DFT results

| compound | symmetry | case | functional | result | expt. |
|---|---|---|---|---|---|
| Pb2STe | R-3m | - | HSE06 | calculated maximum gap around the Fermi energy 1.011 eV; calculated E_gap (HOMO-LUMO) 1.011 eV | - |
| Cs4HFI2 | Cmmm | - | PBE | volume per atom 44 Å^3/atom | - |
| trigonal HfTe2 (hafnium telluride) | P-3m1 | sheet, 5 layers | PBE+D3(BJ) | work function Φ 4.7 eV | - |
| trigonal V3CN2 | P-3m1 | - | PET-OMat-S (machine-learned potential) | formation energy from the elements -0.8 eV per atom | - |
| beta-MgCl2 | - | neutral V_Mg, under +1% of biaxial strain in the (0001) plane, 27-atom cell | PBEsol+D3(BJ) | net magnetic moment of the simulation cell (spin only) 1.992 Bohr magnetons; maximum local spin moment 0.220 Bohr magnetons | - |
| rhombohedral GaGeTe | R-3m | - | HSE06 | calculated energy band gap 0.7 eV | - |
| tetragonal SrPbTi2O6 (strontium lead titanium oxide) | P4mm | - | vdW-DF-C09 | calculated maximum gap around the Fermi energy 1.689 eV; calculated E_gap (HOMO-LUMO) 1.689 eV | Pb0.5Sr0.5TiO3 (alloy): optical gap 3.55 eV (film) |
| orthorhombic ZrTiN2 (zirconium titanium nitride) | Pmmn | - | PBE | formation energy from the elements -1.7 eV per atom | - |